Within r2SCAN meta-GGA, wurtzite-type ZnO with magnesium substituted on 25% of the cation sites (fully relaxed, single Zn₃₆Mg₁₂O₄₈ SQS) (remark: not checked against measurements) is found to have an a-axis lattice constant of 3.244 angstrom and a c lattice parameter of 5.185 angstrom.
A Zn interstitial defect (Znᵢ) in rutile germanium dioxide was studied in HSE06 + a hydrogenic model with r²SCAN's band mass (remark: a lower state may be missing; the host's gap may be too narrow; this method missed its lab check), where its (+2/+1) charge transition level above the VBM equals 3.72 eV, its (+2/+1) charge transition level below the CBM equals 0.09 eV, its (+1/0) charge transition level above the VBM equals 3.78 eV and its donor ionization energy (+1/0) equals 0.02 eV.
Within r²SCAN+rVV10, AlMeCl2 adsorbed on bare Ir(111) (coverage 0.98 per nm², intact) is found to have a surface preparation energy (distortion to the adsorption geometry) of 0.36 eV, an adsorbate deformation energy of 2.70 eV, an interaction term of the adsorption energy, with adsorbate and surface in their deformed geometries of -5.39 eV and a nonlocal vdW term of the adsorption energy of -0.59 eV.
the reaction Ru(acac)3* → Ru(CH3C(O)CHC(CH2)O)(acac)2* + H* on Ru(0001) precovered with 5.7 NH per nm² (1.59 nm² cell, acac: acetylacetonate) was studied in optB88-vdW//rev-vdW-DF2 (remark: the same calculation in rev-vdW-DF2 missed its lab check on clean surfaces' barriers), where its E_TS relative to the gas-phase reactant equals -1.82 eV and its coverage-induced shift of the transition-state energy from its clean-surface value, both relative to the gas phase equals 1.07 eV.
CHNH adsorbed on Si-terminated NiSi2(111) was studied in rev-vdW-DF2 (remark: this method missed its lab check), where its ΔE_f (vs. CH₄(g), NH₃(g), H₂(g)) equals 1.70 eV.
the gas-phase dissociative ionization e⁻ + [Al(NMe2)3]2 → Al(NMe2)3⁺ + Al(NMe2)3 + 2 e⁻ was studied in B2GP-PLYP-D3(BJ)//ωB97X-D3(BJ) (remark: not checked against measurements), where its thermochemical threshold E_th(0 K) equals 9.58 eV.
Within LAK ΔSCF on r²SCAN geometries, a Ga atom (neighbours O at 1.83, 1.84 and 1.85 Å; H at 1.62 Å; nearest metal Ga at 3.08 Å; 1.62 Å from the defect) at an O vacancy holding one H (charge -1; as H on metal; the missing O was bonded to 2 Ga and 1 Zn; nearest metals In at 1.8 Å, Zn at 2.1 Å, Ga at 2.7 Å, In at 3.0 Å and Ga at 3.1 Å) in amorphous InGaZnO_x (In/Ga/Zn molar ratio 1/1/2) (remark: not checked against measurements; a learned potential made the glass; it may ionize in a larger cell; metals trap two of the electrons, and in HSE06 such forms are almost never as stable as charge +1; without the cell's charged background, about 0.2 eV higher per unit of positive charge) is found to have a gallium 2p core-level binding energy minus its mean value in the film without defects of -0.20 eV.
HI on Si-terminated Mo₃Si(110) was studied in rev-vdW-DF2 (remark: this method missed its lab check; some starts fell apart, so it may be short-lived), where its energy of adsorption (negative = exothermic) equals -0.54 eV.
the reaction AlH2(Cp)* → AlH2* + (Cp)* on Al-terminated γ-TiAl(110) was studied in harmonic transition-state theory on optB88-vdW//rev-vdW-DF2 (remark: the same calculation in rev-vdW-DF2 missed its lab check on barriers), where its log10 of the site-normalized backward rate constant in s⁻¹ at unit coverages, 300 °C equals 9.9 and its log10 of the probability of reaction per surface impingement from the gas at 300 °C equals 0.0.
Within scalar-relativistic r²SCAN, a single gas-phase pair of neutral B and F atoms (lowest-energy state found, with respect to the isolated atoms) (remark: not checked against measurements) is found to have an interatomic potential at 0.6 Å of 69.31 eV, an interatomic potential at 0.7 Å of 31.35 eV, an interatomic potential at 0.8 Å of 11.22 eV, an interatomic potential at 0.9 Å of 0.761 eV, an interatomic potential at 1 Å of -4.456 eV and an interatomic potential at 1.1 Å of -6.845 eV.
Within PBEsol ΔSCF on r²SCAN+rVV10 geometries, a surface O atom (bonded to H and Si, and to Hf of the adsorbate; donating an H bond to O; 0.1 Å below the adsorbate-free surface's top heavy atom) beside the adsorbed product of the step O-HfI3* + H2O → O-HfI2(OH)* + HI (earlier: HfI4 binds at O-H and loses I as HI) on OH-terminated α-cristobalite SiO₂(101) bearing 4.9 single Si–OH groups per square nanometer (coverage 0.61 × 10¹⁴ cm⁻²) (remark: its lab check passed, but had no case like this; the product may have lower forms) is found to have an O 1s binding energy (referenced to the vacuum level of the adsorbate-free surface, calibrated to one measured line) of 539.26 eV and an O 1s relative binding energy (substrate line set to zero) of 1.32 eV.
Al(EtCp)Cl adsorbed on Al/Ni-terminated NiAl(110) was studied in RPBE//rev-vdW-DF2 (remark: the same calculation in rev-vdW-DF2 missed its lab check), where its ΔE_form (ref. Al(s), CH₄(g), HCl(g), H₂(g)) equals 6.50 eV.
the reaction (CH3)3CNH* → (CH3)3CN* + H* on Si-terminated TaSi2(10-12) was studied in optB88-vdW//rev-vdW-DF2 (remark: not checked against measurements), where its energy change of the surface reaction, each species adsorbed on its own equals 0.07 eV.
Within PBEsol (partly with r²SCAN force constants) + T-matrix and Boltzmann transport, Ba at the Ga position (BaGa) in wurtzite gallium nitride (q = -1, defect density 1×10²⁰ cm⁻³, without phonon-carrier scattering) (remark: the same calculation in r2SCAN missed its lab check on dopants that give free carriers; the defect's scattering is probably a little low; from a small supercell, whose images affect the defect strongly) is found to have a lattice thermal conductivity perpendicular to the c axis at 300 K of 78.4 W m⁻¹ K⁻¹ and a κ_L ∥ c at 300 K of 75.8 W m⁻¹ K⁻¹.
Within HSE06 hybrid DFT, a C interstitial defect (Cᵢ) in c-silicon (charge -1, spin 1/2, about Cs symmetry, nucleus: Si with 4 Si at 2.32 to 2.36 Å, 3.68 Å from the atom with the most spin, mean of 2 alike) is found to have a Voronoi atomic spin population ρ of 0.027 electrons, a s-orbital spin population in the atom's PAW sphere of 0.003 electrons, a p-projected spin magnetization within the atom's PAW sphere of 0.006 electrons and a d-orbital spin population in the atom's PAW sphere of 0.001 electrons.
Within PBE0-D3(BJ)//ωB97X-D3(BJ), gaseous Ta(SH) (name: (sulfanyl)tantalum) (remark: not checked against measurements) is found to have an E(neutral) − E(anion) at the anion's equilibrium geometry of 1.11 eV.